Simulation summary

LDA predicts that polar orthorhombic (Pca21) HfO2 with La on 6.25% of the cation sites and compensating vacancies on 1.56% of the O sites ((001) film at 0% biaxial strain, one quasi-random Hf30La2O63 cell, uniform polarization reversal with the polar and spacer layers swapping roles) (remark: not checked against measurements) has a ferroelectric switching energy barrier of 54.6 meV per formula unit, an energy offset of the reversed-polarization state from the starting state, without dopant migration of 31.3 meV per formula unit and a half the switched polarization along c of 49.8 μC/cm2.

r2SCAN+rVV10 predicts that wurtzite-type AlN with calcium substituted on 16.7% and silicon on 16.7% of the cation sites ((0001) film, +2% biaxial strain, one Al32Ca8Si8N48 SQS, lowest-barrier unconstrained switching path found, 48 f.u.) (remark: not checked against measurements) has a ferroelectric switching energy barrier of 65.6 meV per formula unit.

HSE06 on r2SCAN+rVV10 geometries predicts that Pca2₁ Hf0.5Zr0.5O2 with 3.12% Be on cation sites, compensated by vacancies on 1.56% of O sites ((001) epitaxial film, biaxial strain of +2%, alloy modelled by one Zr16Hf15BeO63 SQS, spatially uniform switching where the spacer layers turn polar and the polar layers turn into spacers) (remark: not checked against measurements; the path passes a structure below both polar states) has a ferroelectric switching energy barrier of 18.8 meV per formula unit.

LDA gives wurtzite-type AlN with lithium substituted on 12.5% and phosphorus on 12.5% of the cation sites (cell relaxed to zero stress, single Al36Li6P6N48 SQS, all units switched together via the layered hexagonal phase) (remark: not checked against measurements) a ferroelectric switching energy barrier of 112.5 meV per formula unit, an energy offset of the reversed-polarization state from the starting state, without dopant migration of -52.5 meV per formula unit and a half the switched polarization along c of 131.6 μC/cm2.

r²SCAN gives Pca2₁ Hf0.5Zr0.5O2 with 3.12% Sr on cation sites, compensated by vacancies on 1.56% of O sites ((111) film, -1% biaxial strain, one Zr16Hf15SrO63 SQS, lowest-barrier unconstrained switching path found, 32 f.u.) (remark: not checked against measurements) a ferroelectric switching energy barrier of 39.6 meV per formula unit.

PBEsol predicts that polar o-phase (Pca21) Hf0.5Zr0.5O2 containing uncompensated O vacancies at a site concentration of 1.56% ((001) film, 0% biaxial strain, one Hf16Zr16O63 SQS, lowest-barrier unconstrained switching path found, 32 f.u.) (remark: not checked against measurements; a path that begins at a vacancy wasn't tried) has a ferroelectric switching energy barrier of 32.7 meV per formula unit.

r²SCAN gives Mg/Zr co-substituted wurtzite-type AlN with cation fractions x_Mg = 25% and x_Zr = 25% and the dopants segregated into completely filled [0001] columns (zero stress, Al24Mg12Zr12N48 supercell, lowest-energy unconstrained polarization switching path found for 48 formula units) (remark: not checked against measurements) a ferroelectric switching energy barrier of 50.2 meV per formula unit.

LDA predicts that Ca,W-codoped polar orthorhombic HfO2 (Pca2₁) with 3.12% Ca and 3.12% W on the cation sites (zero stress, single Hf30CaWO64 SQS, homogeneous polarization switching via Pbcm, O ions crossing the cation planes) (remark: not checked against measurements) has a ferroelectric switching energy barrier of 158.7 meV per formula unit, an energy offset of the reversed-polarization state from the starting state, without dopant migration of 0.3 meV per formula unit and a half the switched polarization along c of 67.7 μC/cm2.